* iron(II) sulfide, two-dimensional crystal: MS2 work function 4.87 eV
* ScTe$_3$, two-dimensional crystal: HSE06 (remark: doubtful: this k-mesh is coarse for a metal) work function 5.31 eV
* Pt3SSe2Te3, sheet: HSE06 (remark: doubtful: this k-mesh is coarse for a metal) work function 5.04 eV
* ZnAl2S4, sheet: MS2 (remark: doubtful) work function 6.79 eV
* ReMoSe$_4$, two-dimensional crystal, +0.5% biaxial strain in its plane: r²SCAN work function 4.38 eV
* ordered YCI$_{0.5}$Br$_{0.5}$, two-dimensional crystal, +2% uniaxial strain along a shortest lattice vector, other dimensions held: GGA-PBE (remark: doubtful) work function 4.50 eV
* SbTaSe$_4$, two-dimensional crystal: PBE+rVV10L work function 5.18 eV
* PTeAsSe$_2$, two-dimensional crystal, +1.5% uniaxial strain in its plane, at right angles to a shortest lattice vector: GGA-PBE work function 4.65 eV
* VHfS$_4$, two-dimensional crystal, +0.8% uniaxial strain in its plane, at right angles to a shortest lattice vector: GGA-PBEsol work function 5.78 eV
* SnCuO$_2$, two-dimensional crystal: optB86b-vdW (remark: doubtful) work function 5.45 eV
* Sn2TeSSe2, sheet: GGA-PBE (remark: doubtful) work function 5.07 eV
* SnGaSbTe4, sheet: r²SCAN (remark: doubtful) work function 4.70 eV